Simulation summary

We ran r2SCAN meta-GGA on NbRh3Y2 (#166) and found that its electrons per atom (filled shells, Y 4d) is 2.0, its band centre from the Fermi level (filled shells, Y 4d) is -2.37 eV, its electrons per atom (filled shells, Nb 4d) is 4.2, its band centre from the Fermi level (filled shells, Nb 4d) is -2.67 eV, its electrons per atom (filled shells, Rh 4d) is 8.3 and its band centre from the Fermi level (filled shells, Rh 4d) is -2.86 eV.
When Fr2HfO12Te3 (#166) is calculated with r2SCAN meta-GGA, the nearest neighbours (Te–O) is 1.87 Å, the nearest neighbours (Hf–O) is 2.06 Å and the nearest neighbours (Fr–O) is 3.19 Å.
We ran r2SCAN meta-GGA on Ru-99 Mossbauer data on B2Ru5Sc2V (#127) and found that its mean isomer shift against Ru metal is -0.10 mm/s.
We ran r2SCAN meta-GGA on BaTi2As2 (I4/mmm) and found that its interband ε2 (3 eV) is 7.0 and its interband ε2 (5 eV) is 12.
When GaIr2LaP (#129) is calculated with r2SCAN meta-GGA, the wavelength (dip in reflectance) is 430 nm and the reflectance (dip in reflectance) is 42 %.
We ran r2SCAN meta-GGA on TaMoIr6 (P-6m2) and found that its interband ε2 (0.5 eV) is 59, its interband ε2 (0.75 eV) is 35, its interband ε2 (1 eV) is 36, its interband ε2 (1.25 eV) is 27, its interband ε2 (1.5 eV) is 29 and its interband ε2 (2 eV) is 36.
We ran r2SCAN meta-GGA on CsF6PdRb (#156) and found that its distance to the next valence band is 0.00 eV.
When Al5Ge (#65) is calculated with r2SCAN meta-GGA, the reflectance (450 nm) is 91 %, the reflectance (550 nm) is 90 %, the reflectance (633 nm) is 89 % and the reflectance (650 nm) is 88 %.
We ran r2SCAN meta-GGA on Fe7Ge6Sc4 (#229) and found that its interband ε2 (3 eV) is 13 and its interband ε2 (5 eV) is 10.
We ran r2SCAN+rVV10 on AlBa2S4 (#11) and found that its reflectance (450 nm) is 11 %, its reflectance (550 nm) is 25 %, its reflectance (633 nm) is 35 % and its reflectance (650 nm) is 36 %.
We ran r2SCAN meta-GGA on SrMgAu (Pnma) (remark: metallic, and in good metals electrons carry most of the heat) and found that its bulk over shear modulus is 2.51, its longitudinal sound speed is 3.22 km/s, its transverse sound speed is 1.64 km/s, its mean sound speed is 1.84 km/s, its Debye temperature is 184 K and its minimum lattice thermal conductivity is 0.41 W/(m K).
We ran r2SCAN meta-GGA on Cs2ScTe3O12 (R-3m) and found that its net spin moment (with spin-orbit coupling) is 1.00 μB per formula unit.
We ran HSE06 hybrid DFT on Cl5LiTlTm (#15) (remark: 4f levels left out) and found that its computed least direct gap is 5.34 eV, its computed band gap with spin-orbit coupling is 5.05 eV and its computed least direct gap with spin-orbit coupling is 5.10 eV.
We ran r2SCAN+rVV10 on AsIn3S3 (#8) and found that its electron density of states mass is 0.15 m_e, its effective density of conduction states at 300 K is 1.4e+18 per cm³, its distance to the next conduction band is 1.01 eV, its hole mass is 0.80 m_e, its hole density of states mass is 2.4 m_e and its effective density of valence states at 300 K is 9.5e+19 per cm³.
We ran r2SCAN+rVV10 on Ge2La6PSe3 (#12) and found that its band centre from the Fermi level (filled shells, Ge 4p) is -1.17 eV, its electrons per atom (filled shells, P 3p) is 3.8, its band centre from the Fermi level (filled shells, P 3p) is -2.42 eV, its electrons per atom (filled shells, Se 4p) is 4.5 and its band centre from the Fermi level (filled shells, Se 4p) is -3.86 eV.
We ran r2SCAN meta-GGA on H2KPdRb (#107) and found that its electron density of states mass is 1.1 m_e, its effective density of conduction states at 300 K is 2.9e+19 per cm³, its distance to the next conduction band is 1.55 eV, its hole mass is 1.6 m_e, its hole density of states mass is 3.6 m_e and its effective density of valence states at 300 K is 1.7e+20 per cm³.